First-principles data

With r²SCAN, we obtain for a neutral vacant O site (Va$_\text{O}$) (3-fold site) in HfZr$_2$TiO$_8$ in I$\bar{4}$ (24-atom simulation cell) a mean radial shift ⟨Δr⟩ of the defect's first neighbours (negative if inward) of -0.026 angstrom and a maximum host-atom displacement of 0.215 angstrom.

Calculations on a neutral Se-on-Ga antisite (site 2 of 2) in In2Ga2S3Se in P3m1 (32-atom cell) with PBE+D3(BJ) yield a mean radial shift ⟨Δr⟩ of the defect's first neighbours (negative if inward) of 0.241 angstrom and a maximum host-atom displacement of 0.809 angstrom.